Calculated properties

The reaction EtSH → SEt* + H* (by S-H scission, opening one of the surface's Si-N bonds; EtSH = ethanethiol) on a-Si3N4 with 4.3 NH2/nm² and 4.3 NH/nm² (1.16 nm² surface unit cell) was studied in HSE06-D3(BJ)//r2SCAN+rVV10 (remark: r2SCAN+rVV10 missed its lab check on barriers; its edge-sharing tetrahedra may be unusually reactive; one patch of a glass that a learned potential made; the slab has a lower form), where its ΔE‡ (from the adsorbed state) equals 0.78 eV and its saddle-point energy relative to the isolated reactants equals 0.02 eV.

Within HSE06-D3(BJ)//r2SCAN+rVV10 with a ωB97M-V cluster correction, the etch step (*Ge)(*Si)(*SiCl)SiCl + HCl(g) → (*Ge)(*SiCl)SiCl2 + *SiH (HCl breaking the Si-Si back bond; Ge in place of one of the site's Si neighbours) on Si(100)-(2×1), with one Cl on each dimer atom (1.18 nm² cell) (remark: r2SCAN+rVV10 missed its lab check on barriers; a higher saddle may lie on the way) is found to have an intrinsic activation barrier (referenced to the adsorbed reactants) of 1.84 eV, a ΔE_TS vs. isolated reactants of 1.69 eV, an E_a,rev of 1.63 eV and a ΔE‡_overall (maximum of E_j − E_i with state j after state i) of 1.84 eV.

The etch step (*O)2HfF2 + HF(g) → (*O)HfF3 + *OH (HF breaking the Hf-O back bond; once the site has reacted with 1 HF; Hf in place of the reacting Si atom; the site also has a dative bond to *OH) on α-cristobalite SiO2(101) with 4.9 single silanols per nm² (1.63 nm² cell) was studied in HSE06-D3(BJ)//r2SCAN+rVV10 (remark: r2SCAN+rVV10 missed its lab check on barriers; the saddle covers only part of the step), where its intrinsic activation barrier (referenced to the adsorbed reactants) equals 0.22 eV, its ΔE_TS vs. isolated reactants equals -0.36 eV, its reverse barrier height (from an intermediate state) equals 0.31 eV and its ΔE‡_overall (maximum of E_j − E_i with state j after state i) equals 0.23 eV.

Within r2SCAN+rVV10, the reaction AsH3(g) → AsH2* + H* (dissociative adsorption; AsH2 goes to the Si atom and H to the Ge atom) at the two atoms of one dimer (bare Si and bare Ge) on clean silicon (001) surface with a 2×1 reconstruction (surface cell area 2.36 nm²) (remark: this method missed its lab check on barriers) is found to have a transition-state energy relative to the adsorbed state of 0.72 eV, an energy of the transition state above the separated reactants of -0.36 eV and an E_a,rev of 1.73 eV.

The reaction MoO2Br2 → MoO2Br2* (in which the surface's N-H bond parts) on AlN(0001) with three NH2 and one NH3 per four surface Al atoms (1.00 nm² surface unit cell) was studied in rev-vdW-DF2//r2SCAN+rVV10 (remark: r2SCAN+rVV10 missed its lab check on barriers; includes a surface proton's move; the polar slab has an unscreened field), where its ΔE‡ (from the adsorbed state) equals 0.73 eV.

The reaction APTES → C9H22NO3Si* + H* (by N-H scission, with the H going to the surface's N; APTES = (3-aminopropyl)triethoxysilane) on clean TiN(100) (1.16 nm² surface unit cell) was studied in rev-vdW-DF2//r2SCAN+rVV10 (remark: r2SCAN+rVV10 missed its lab check on barriers; crowded by its periodic images), where its ΔE‡ (from the adsorbed state) equals 1.42 eV and its saddle-point energy relative to the isolated reactants equals -1.10 eV.

Within RPBE//r2SCAN+rVV10, the reaction O-H* + RuCp2 → O-Ru(C5H5)* + CpH (first ligand exchange) on hydroxylated (-111) surface of monoclinic HfO2, bearing 2.3 terminal and 2.3 bridging OH groups per square nanometre (surface cell area 1.31 nm²) (remark: r2SCAN+rVV10 missed its lab check on barriers; the reference surface relaxed to a lower form) is found to have a transition-state energy relative to the adsorbed state of 2.06 eV, an energy of the transition state above the separated reactants of 2.34 eV, a ΔE‡_rev (adsorbed products) of -0.02 eV and an overall activation energy, largest rise from any state to a later one, with desorption included of 2.36 eV.

Within RPBE//r2SCAN+rVV10, the reaction C2H4(g) → C2H4* (addition to dangling bonds; one C atom bonds to each site) at neighbouring atoms of two dimers in one row (bare Ge and bare Ge) on clean germanium (001) surface with a 2×1 reconstruction (surface cell area 2.56 nm²) (remark: r2SCAN+rVV10 missed its lab check on barriers) is found to have a transition-state energy relative to the adsorbed state of 0.26 eV, an energy of the transition state above the separated reactants of 0.20 eV and an E_a,rev of 0.58 eV.

The reaction Hf(NMe2)4 → Hf(NMe2)3* + NMe2* (dissociative adsorption) on bare ZrO2(-111) in the monoclinic phase (surface cell area 1.33 nm²) was studied in rev-vdW-DF2//r2SCAN+rVV10 (remark: r2SCAN+rVV10 missed its lab check on barriers; a higher saddle may lie on the way), where its transition-state energy relative to the adsorbed state equals 0.82 eV, its energy of the transition state above the separated reactants equals -2.26 eV and its E_a,rev equals 0.39 eV.

Within rev-vdW-DF2 on r2SCAN+rVV10 geometries, the reaction Ge-S + H2O → Ge-OH + H-S of one molecule with one Ge-S bond in a-GeS2 (for the bond with the lowest-lying transition state identified) (remark: barely checked against measurements; a learned potential made the glass; probably about 0.2 eV too low, to judge by coupled cluster on molecules; the attacked bond doesn't fully break) is found to have a barrier height from the molecule's lowest-energy configuration adjacent to the bond of 1.04 eV.

The reaction Mo(MeCp)(CO)2(NO) → C8H6MoNO3* + H* (by C-H scission; Mo(MeCp)(CO)2(NO) = dicarbonyl(methylcyclopentadienyl)(nitrosyl)molybdenum) on clean Cu(111) (0.88 nm² surface unit cell) was studied in optB88-vdW//r2SCAN+rVV10 (remark: r2SCAN+rVV10 missed its lab check on barriers; a lower path may exist), where its ΔE‡ (from the adsorbed state) equals 1.59 eV and its saddle-point energy relative to the isolated reactants equals 0.79 eV.

The etch step (*F)2(*O)3AlF → the surface without it + AlF3(g) (AlF3 leaving; once the site has reacted with 3 HF) on clean (0001) facet of α-Al2O3 (surface unit cell of 1.37 nm²) was studied in ωB97M-V//r2SCAN+rVV10 (remark: not checked against measurements; it's only for a move to another site; the saddle may be that of another motion), where its activation energy barrier equals 3.84 eV.

The reaction Cl* + H* → HCl(g) (recombinative desorption) at neighbouring atoms of two dimers in one row (Si-Cl and Si-H) on H-precovered Si(001)-(2×1), reaction site excepted, with one C atom as the nearest non-bonded top-layer neighbour of like type (surface cell area 2.36 nm²) was studied in HSE06-D3(BJ)//r2SCAN+rVV10 (remark: r2SCAN+rVV10 missed its lab check on barriers; a lower path may exist), where its barrier height equals 2.97 eV, its ΔE‡_rev (adsorbed products) equals 0.10 eV and its overall activation energy, largest rise from any state to a later one, with desorption included equals 3.12 eV.

The reaction Sn (second layer) + Ge (top layer) → Sn (top layer) + Ge (second layer) (direct exchange between the top two layers; the two bonded atoms swap places directly, with no adatom or vacancy to help) on H-covered Ge(001)-2×1 (2.56 nm² cell) was studied in rev-vdW-DF2//r2SCAN+rVV10 (remark: not checked against measurements), where its barrier height equals 2.13 eV, its E_a,rev equals 2.13 eV and its overall barrier height, largest energy difference between any state and a later, higher one equals 2.13 eV.

Within r2SCAN+rVV10, the etch step CCl4(g) → CCl (on 2 Si and 1 Ti) + Cl (on 1 Si and 1 Ti) + 2 Cl (each on 1 Ti) (CCl4 breaking its C-Cl bond) on bare C54-TiSi2(001) (1.57 nm² cell) (remark: not checked against measurements; no saddle was found; the surface is metastable, as it has a lower form) is found to have an activation barrier from the start of the path of 0.00 eV.